{"compound": "ditungsten boride", "space_group": "I4/mcm, No. 140", "system": "H_i^{×} defect, 24-site supercell, μ_B at the B-rich limit", "method": "PBE", "remark": "doubtful: it includes the strain energy of another functional's geometry", "energy of formation [eV]": 0.9}
{"compound": "Zn3S2Se(100) surface", "space_group": "Imm2, No. 44", "system": "3.9 Å thin film", "method": "PBE0@PBE", "ionization potential (IP) [eV]": 7.2}
{"compound": "Si2CGe", "space_group": "P-4m2", "system": "Al substituting for Si (next to 4 C), 6.25% Al", "method": "r2SCAN", "N(E) within ~0.4 eV of EF [states/eV per atom]": 0.099}
{"compound": "CdBrI", "space_group": "P3m1, No. 156", "method": "PBE+D3", "formation energy from the elements [eV/atom]": -0.9}
{"compound": "CuPt-ordered InGaAs2(11-20) surface", "space_group": "R3m, No. 160", "system": "4.2 Å thin film", "method": "MS2", "electron affinity (EA) [eV]": 3.6}
{"compound": "cesium nickel chloride", "space_group": "P63/mmc, No. 194", "method": "rSCAN", "net spin moment [Bohr magnetons per atom]": 0.4}
{"compound": "FeCoNi", "space_group": "Imm2, No. 44", "method": "PBEsol", "formation energy from the elements [eV/atom]": 0.0}
{"compound": "Hf3TiO8", "space_group": "I-42m", "system": "neutral O vacancy (4-fold site), 24-atom cell", "method": "PBEsol", "max. displacement of host atoms [Å]": 0.199}
{"compound": "Mo2S2SeTe", "space_group": "P3m1", "system": "neutral Se vacancy, 24-atom cell, from the pure elements", "method": "PET-OMat-S+D3(BJ) (machine-learned potential)", "energy of formation [eV]": 3.3}
{"compound": "Cu4SbAs", "space_group": "P4mm, No. 99", "system": "P_As defect, site fraction 1/4", "method": "PBEsol", "unit-cell parameter a [Å]": 3.858, "c-axis length [Å]": 5.921, "mean dopant-site bond length (CN = 9) [Å]": 2.560, "atomic volume change ΔΩ/Ω0 [%]": -0.826}
{"compound": "SnSi2Ge3", "space_group": "I-4m2", "system": "(100) surface, 4.1 Å film, hydrogen-capped", "method": "HSE06@PBE", "electron affinity (EA) [eV]": 3.0}
{"compound": "YAgPb(10-10) surface", "space_group": "P-62m, No. 189", "system": "19.6 Å thin film", "method": "PBE", "N(E) within ~0.2 eV of EF [states/eV per atom]": 0.282}
{"compound": "HfZr2TiN2(010) surface", "space_group": "Amm2, No. 38", "system": "15.2 Å thin film", "method": "optB88-vdW", "N(E) within ~0.2 eV of EF [states/eV per atom]": 0.753}
{"compound": "YbBiSb", "space_group": "Amm2, No. 38", "method": "PBE", "remark": "doubtful", "N(E) within ~0.2 eV of EF [states/eV per atom]": 0.744}
{"compound": "wurtzite cadmium telluride(11-20) surface", "system": "6.9 Å thin film", "method": "LDA", "ionization potential (IP) [eV]": 5.6, "measured": "CdTe (F-43m): ionisation energy = 5.72 eV"}
{"compound": "HfZrCu", "space_group": "I4mm, No. 107", "method": "PET-MAD-S 1.6 (machine-learned potential)", "formation energy from the elements [eV/atom]": -0.1}
{"compound": "magnesium oxide(110) surface", "system": "11.9 Å thin film", "method": "PBEsol", "mean nearest-neighbour (NN) spacing [Å]": 2.053, "height difference between the highest and lowest nuclei in the film [Å]": 10.35, "shortest interatomic contact [Å]": 2.007}
{"compound": "Ba3ZrTi2O9", "space_group": "P-3m1, No. 164", "system": "O_i^{×} defect, 30 atoms per supercell", "method": "PBE", "calculated widest band gap in the vicinity of the Fermi level [eV]": 1.153, "calculated energy of the lowest unoccupied state relative to the highest occupied state [eV]": 1.153}
{"compound": "ScIn2GaN4(11-20) surface", "space_group": "R-3m, No. 166", "system": "6.4 Å thin film", "method": "LDA", "remark": "doubtful: it includes the strain energy of another functional's geometry", "γ_surf [J m⁻²]": 1.9}
{"compound": "MoTe2", "space_group": "P21/m", "system": "sheet, 1 layer", "method": "r²SCAN+D3(BJ)", "mean nearest-neighbour (NN) spacing [Å]": 2.733, "height difference Δz between the highest and lowest atoms [Å]": 4.105, "unit-cell parameter a [Å]": 3.458, "unit-cell parameter b [Å]": 6.327}
{"compound": "YScInN3(010) surface", "space_group": "Imm2, No. 44", "system": "7.1 Å thin film", "method": "PBE", "γ_surf [J m⁻²]": 0.9}
{"compound": "Nb3Te4", "space_group": "P63/m, No. 176", "method": "PBEsol", "unit-cell parameter a [Å]": 10.66, "c-axis length [Å]": 3.606, "ρ_calc [g cm⁻³]": 7.389, "mean nearest-neighbour (NN) spacing [Å]": 2.793, "shortest interatomic contact [Å]": 2.781, "measured": "a = 10.671, c = 3.647 Å"}
{"compound": "rhenium", "space_group": "P63/mmc, No. 194", "method": "MACE-MPA-0 (machine-learned potential)", "atomic volume [Å³/atom]": 15}
{"compound": "CsY", "system": "(10-10) film, about 8 Å thick, with Na for the outermost Cs", "method": "PBEsol", "E_vac − EF [eV]": 2.2}